Calculated properties

1. an O vacancy near the interface of SiO2 on the polar faces of 4H-SiC, 3.1 Å into the amorphous SiO2 from interface 1, the Si face, (0001), of 4H-SiC against SiO2, total charge 0, reaction: Si-Si + HF → Si-F + H-Si: RPBE (remark: one path at one site in one model; not checked against measurements) relative energy of the initial state (zero: separated neutral site and HF gas molecule) 0.89 eV, ETS − E(site⁰) − E(HF, gas) 1.42 eV, energy change from the isolated neutral site and gaseous HF to the final state -0.86 eV
2. interstitially dissolved F in the subsurface region of NiAl(110) terminated by Al and Ni, adsorbate density 5.7 F nm⁻² (4/cell), lowest-energy subsurface position of the weakest-bound atom for depths down to 2.15 Å, remaining adsorbates on the surface: rev-vdW-DF2 (remark: this method missed its lab check on pure metals) ΔE relative to on-surface F 1.81 eV
3. wurtzite GaN, Os dopant on a Ga site, charge +2, spin 1/2, about Cs symmetry, nucleus: Os with 4 N at 1.88 to 1.96 Å, part of the defect and with the most spin: HSE06 hybrid DFT (remark: transition-metal guests' couplings missed their lab check; much of the isotropic part may be the PAW potential's error; the PAW potential made test molecules' isotropic parts too large; the orbital term is left out, and may be large; the isotropic part lacks core polarization; in a test radical the isotropic part was over 25% off the all-electron value) principal ¹⁸⁹Os hyperfine coupling constant (smallest in magnitude) -153 MHz, intermediate-magnitude principal value of the ¹⁸⁹Os hyperfine tensor -162 MHz, ¹⁸⁹Os HFC tensor eigenvalue with the largest absolute value -366 MHz
4. reaction MoO2(acac)2* → MoO2(CH3C(O)CC(CH3)O)(acac)* + H* on Mo(110) precovered with 5.7 CH3 per nm², 1.75 nm² cell, acac: acetylacetonate: harmonic transition-state theory on RPBE//rev-vdW-DF2 (remark: may be too fast, as any rise to the separated fragments isn't counted) decadic logarithm of the forward rate coefficient in s⁻¹ at 200 °C 6.7, decadic logarithm of the forward rate coefficient in s⁻¹ at 300 °C 7.9, decadic logarithm of the forward rate coefficient in s⁻¹ at 400 °C 8.7, decadic logarithm of the reactive sticking coefficient at 300 °C in the absence of blocking by the layer -13.1
5. a free-standing (101) film of 6 cation layers cut from tetragonal (P42/nmc) ZrO2, indexed on a 3.6 × 3.6 × 5.2 Å cell, with 2 H2O taken up on each face, doped with 2 Al for Zr and 1 O vacancy per 45 Å² cell, dopants in the second cation layer: r²SCAN+rVV10 (remark: this method missed its lab check; includes a lasting rearrangement of the host; the doped film is only metastable with the dopants in the middle) Al segregation energy with respect to the middle of the slab (negative values favor segregation) -0.404 eV per Al
6. clean amorphous InGaZnO4 after replacing O with 2 F at 7.7 nm⁻², recoil ejection of InF from the surface, kick along the outward normal to the group InF as a whole with ligands that it shared with its neighbours, which has 2 In-O, 3 In-F and 1 F-Zn bonds to the surface and whose In lies 1.78 Å below the highest atom, 1.16 nm² cell at 0 K: HSE06 on r²SCAN geometries (remark: not checked against measurements; a learned potential made the glass) unrelaxed binding energy of InF (cost of removal as a neutral unit, all atoms fixed) 9.15 eV
7. diffusion of the Sc vacancy along the coincidence interface of Al3Sc(111) with N-terminated wurtzite AlN(000-1), lattices matched 4:13 by surface cells, in-plane rotation 13.9°, AlN lattice strained to fit by 3.2% and 3.2%: DFT (PBEsol) (remark: the same calculation in r2SCAN missed its lab check; an idealized interface) migration barrier along [10-1] 2.67 eV, migration barrier along [-12-1] 2.92 eV, lowest-direction migration energy relative to bulk -0.85 eV, migration barrier in the easiest direction minus the bulk's, plus the segregation energy -1.72 eV
8. MoO2Cl2 on Si-terminated tetragonal MoSi2(112) with 4.8 preadsorbed Cl atoms per nm², surface cell area 1.24 nm²: rev-vdW-DF2 (remark: this method missed its lab check on clean surfaces; the surface itself rearranges; the layer rearranges into a higher form than its reference, and a lower one may exist; an adsorbed state may be short-lived) ΔΔE_ads vs. clean surface (positive = weaker binding) 0.83 eV
9. diamond cubic Si (space group Fd-3m), N on Si's site next to Sn on Si's site, net spin 0 μB at charge +1 and 1 μB at charge 0: r2SCAN meta-GGA (remark: such values missed their lab check) photoluminescence linewidth at 0 K for recombination of a conduction-band electron with the defect in charge state +1 0.05 eV
10. amorphous phase of In-Ga-Zn-O with 1:1:2 cation stoichiometry, O vacancy holding one H (charge 0; as H on metal; the missing O was bonded to 3 In and 1 Zn; nearest metals Zn at 1.9 Å, In at 2.0 Å, In at 2.3 Å, In at 2.6 Å and Zn at 3.7 Å): HSE06 hybrid DFT (remark: not checked against measurements; a learned potential made the glass; it may ionize in a larger cell) relative energy E_rel (zero at the mean of the two neighboring charge states, positive for a never-stable form) 0.59 eV
11. an intermediate of the gas-phase ligand exchange Co(acac)2 + SiCl4 → Co(acac)Cl + SiCl3OC(CH3)(CHC(CH3)(O)), quartet, with both the old and the new bonds; acac: acetylacetonate: ωB97M-V//ωB97X-D3(BJ) (remark: not checked against measurements) enthalpy change from the free reactants at 298 K -3.2 kJ mol⁻¹
12. a-InZnO (In:Zn = 1:1), In atom (bonded to 5 O and 1 H; to 6 O without the defect; 2.13 Å from the defect) at an O vacancy holding one H (charge +1; as H on metal; the missing O was bonded to 2 In and 2 Zn; nearest metals Zn at 1.9 Å, In at 2.1 Å, In at 2.2 Å, Zn at 2.3 Å and Zn at 3.0 Å): HSE06 on r²SCAN geometries (remark: such values missed their lab check, which had only other elements; a learned potential made the glass; the sign means little, as η is near 1) ¹¹⁵In NMR quadrupolar coupling parameter C_Q 154 MHz
13. α-cristobalite SiO2(101) with 4.9 single silanols per nm², Mo atom (in C4H13MoN2O; bonded to 2 N and O, and to O of the surface) of the adsorbed product of the step O-Mo(NMe2)3* + H2O → O-Mo(NMe2)2(OH)* + HNMe2 (earlier: Mo(NMe2)4 binds at O-H and loses NMe2 as HNMe2), coverage 0.61 per nm²: r²SCAN ΔSCF on r²SCAN+rVV10 geometries (remark: its lab check passed, but had no case like this; not fully relaxed in its magnetic state; its calibration, in a metal, may not carry over; the product may have lower forms; less sure for a transition metal in a compound) Mo 3d5/2 BE (vs. E_vac of the adsorbate-free surface, one-point calibration to experiment) 235.08 eV
14. Si2Ti (space group Cmcm, no. 63), Li diffusion by exchange with a vacancy, on the Si site, paired with a V_Si, axes a < c < b: r2SCAN meta-GGA lithium Bader net charge in the minimum-energy state 0.82 e, Li magnetic moment in the lowest-energy configuration 0 μB, defect-induced volume change upon relaxation, lowest-energy state -2.8 Å³, closest Li-Si contact in the lowest-energy structure 2.49 Å, closest Li-Ti contact in the lowest-energy structure 2.73 Å
15. reaction AlH(Cp)* → AlH* + (Cp)* on Al-terminated Ni2Al3(10-11): optB88-vdW//rev-vdW-DF2 (remark: this method puts whole depositions too far uphill) reaction energy with each species adsorbed separately -0.63 eV
16. a single Co adatom on Cu(111) with Ni in a quarter of its top layer: RPBE (remark: not checked against measurements; the added element's arrangement is assumed) hopping barrier along the easiest diffusion direction 0.331 eV
17. reaction IrO(MeCp)* → Ir(MeCp)* + O* on Ir(111): harmonic transition-state theory on rev-vdW-DF2 (remark: this method missed its lab check on barriers; an adsorbate's ring lies on the surface, and has nearly left its metal) decadic logarithm of the forward rate coefficient in s⁻¹ at 200 °C 8.1, decadic logarithm of the forward rate coefficient in s⁻¹ at 300 °C 9.2, decadic logarithm of the forward rate coefficient in s⁻¹ at 400 °C 9.9
18. a-InGaO (In:Ga = 1:5), O atom (bonded to 3 Ga; 2.62 Å from the defect) at interstitial H (charge +1; as a hydroxyl; nearest metals Ga at 2.5 Å, In at 2.6 Å, Ga at 2.6 Å, In at 2.6 Å and Ga at 2.7 Å): HSE06 on r²SCAN geometries (remark: such values missed their lab check; a learned potential made the glass) NQCC C_Q for ¹⁷O 5.60 MHz
19. bare α-Al2O3(0001), ordered monolayer of the thiol C7H8S (R-SH → RS* + H*, R = benzyl, H* on a surface anion), 2.56 molecules per nm², 1 per cell: rev-vdW-DF2 average number of molecule–surface bonds 2 per molecule, molecule–substrate bond length d(S–Al) 2.26 Å, molecule–substrate bond length d(C–Al) 2.29 Å
20. HI/D0_23-ZrAl3(110) (Al-terminated): r²SCAN+rVV10//rev-vdW-DF2 (remark: the same calculation in rev-vdW-DF2 missed its lab check on binding energies; some starts fell apart, so it may be short-lived) G_ads (harmonic), 10 Pa, 200 °C 0.67 eV, G_ads (harmonic), 10 Pa, 300 °C 0.89 eV, G_ads (harmonic), 10 Pa, 400 °C 1.10 eV
21. uncoated AlN(10-10) substrate, ordered monolayer of the alcohol C18H38O (R-OH → RO* + H*, R = octadecyl, H* on a surface anion), 1-molecule cell, 3.24 molecules/nm²: rev-vdW-DF2 (remark: this kind of calculation missed its lab check) SAM thickness (uncoated surface's top atom to molecules' top atom, H atoms excluded) 15.0 Å
22. amorphous Ga2O3, Ga atom (bonded to 4 O; 3.49 Å from the defect) at an O vacancy holding two H (charge 0; as two H on metals; the missing O was bonded to 3 Ga; nearest metals Ga at 1.6 Å, Ga at 2.0 Å, Ga at 2.1 Å, Ga at 3.0 Å and Ga at 3.6 Å): HSE06 on r²SCAN geometries (remark: such values missed their lab check; a learned potential made the glass) C_Q (e²qQ/h) of ⁷¹Ga 9.7 MHz
23. amorphous Al2O3/amorphous InGaZnO4 heterostructure, O atom (bonded to 1 H at 0.97 Å, 1 Zn at 2.15 Å and 2 In at 2.30 to 2.40 Å; bonded to the added H; 6.9 Å into the amorphous InGaZnO4 from the other interface) at an O vacancy with added 2 H (charge +2; 6.8 Å into the amorphous InGaZnO4 from the interface) in a stack: HSE06 hybrid DFT (remark: one small model of the interface; includes a wider rearrangement of the stack; atoms move off their sites) oxygen partial atomic charge (IAO scheme, ground state) -0.85 e
24. zinc-blende AsGa (space group F-43m, no. 216), Ga–O complex (Ga(As)–O(As)), charge 0, spin 1/2, about C1 symmetry, nucleus: As with 4 Ga at 2.45 to 2.50 Å, 4.04 Å from the atom with the most spin: HSE06 hybrid DFT (remark: the isotropic part lacks core polarization; in a test radical the isotropic part was over 25% off the all-electron value) ⁷⁵As principal hyperfine coupling constant of smallest magnitude 46.2 MHz, principal HFCC A(⁷⁵As), intermediate in magnitude 48.2 MHz, arsenic-75 hyperfine tensor eigenvalue with the largest absolute value 112 MHz